{"compound": "hexagonal Fe₅Si", "space_group": "P6̄2m, No. 189", "system": "+0.5% biaxial strain in the (0001) plane", "method": "r2SCAN", "remark": "doubtful", "elastic strain energy [meV per atom]": 0.561, "mean biaxial stress (tension positive) [GPa]": 1.371}
{"compound": "ilmenite-type SnCaO₃", "system": "-3% biaxial strain in the (0001) plane", "method": "r2SCAN", "elastic strain energy [meV per atom]": 24.66, "mean biaxial stress (tension positive) [GPa]": -9.699}